Computed values

When CH2CH2I adsorbed on Ir(111) already carrying 2.9 PF3 adsorbates per square nanometre (1.03 nm² surface supercell) is calculated with rev-vdW-DF2, the shortest bond from adsorbate C to surface Ir is 2.14 Å, the shortest bond from adsorbate I to surface Ir is 2.70 Å, the longest C-H bond length within the adsorbate is 1.11 Å, the C-C bond length within the adsorbate is 1.48 Å and the C-I bond length within the adsorbate is 2.27 Å.